* AsSc4Te3 (Cmmm): r2SCAN mean imaginary dielectric constant ε₂ due to interband transitions at wavelengths of 800 to 2500 nm 14
* intermetallic Rh5Ga4Sn (P4/mmm): r2SCAN mean imaginary dielectric constant ε₂ due to interband transitions at wavelengths of 800 to 2500 nm 31
* CaRh2IrGa4 (R-3m): r2SCAN mean imaginary dielectric constant ε₂ due to interband transitions at wavelengths of 800 to 2500 nm 27
* Y8C3Se3S (R-3m): r2SCAN mean imaginary dielectric constant ε₂ due to interband transitions at wavelengths of 800 to 2500 nm 8.9